{"compound": "aqueous [Ta(C2O4)2(OH)2(H2O)]⁻", "system": "pentagonal bipyramidal, singlet, ligand bound by 4 carboxyl O; ligand, in any protonation state: oxalate", "method": "ωB97M-V/SMD//B3LYP-D4 with no outer waters", "Ta charge in Knizia's intrinsic atomic orbital scheme [e]": 2.01, "mean intrinsic atomic orbital charge per oxalate ligand [e]": -1.26, "average OH ligand charge (IAO) [e]": -0.35, "total IAO partial charge of the H₂O ligand [e]": 0.21, "IAO charge on the most positive H [e]": 0.443}